Calculated properties

Compound, Symmetry, Method, Valence spin splitting [meV], Valence spin splitting coefficient α [eV Å], Conduction spin splitting [meV], Conduction spin splitting coefficient α [eV Å]
Sr2CaAl2As4, C2/m, r2SCAN with spin–orbit coupling, 0.00, 0.00, 0.00, 0.00
In(SeH)Se, Pc, r2SCAN with spin–orbit coupling, 5, 0.17, 6, 0.35